Computed values

Ga4Al2P3As3 [#6], +2.4% uniaxial deformation along [100]; r2SCAN; orientationally averaged effective hole mass (harmonic average) 0.205 m0; E_strained − E_unstrained 5.030 meV atom⁻¹; uniaxial stress (tension positive) 3.141 GPa
InCuTiCl6 [#149], (0001) plane strained biaxially by +1.5%; r2SCAN0; calculated E_g (direct) 2.459 eV
LaAgSe [#129]; PBEsol; average volume per atom 26.5 Å^3/atom
PbZnTe2 [#122]; PBEsol; calculated VBM–CBM gap 0.64 eV
Ir4HgAl3 [#123], fixed Ir4HgGa3 cell; SCAN+rVV10; DOS near E_F (about ±0.2 eV) 0.362 states/eV per atom
SrAs4O6Br2 [#139]; rVV10; DOS near E_F (about ±0.4 eV) 0.133 states/eV per atom
RhPdNi2Ge2 [P4mm], +1.5% uniaxial strain along [100]; PBEsol; calculated VBM–CBM gap 0.00 eV
SnHgZn2S4 [#121], (001) plane strained biaxially by -1%; TASK; calculated E_g (direct) 2.108 eV
Mg3Pb4S7 [#166]; r2SCAN; calculated VBM–CBM gap 0.26 eV
TiNbNi2Cu [#40]; r2SCAN; DOS near E_F (about ±0.4 eV) 0.800 states/eV per atom
Sn3Br2I4 [#164], under 6 GPa; r2SCAN0; calculated VBM–CBM gap 2.40 eV
Fe2Pt3Ni7 [#12]; PBEsol; lowest Γ-point phonon frequency excluding acoustic modes (imaginary reported as negative) 83.19 cm⁻¹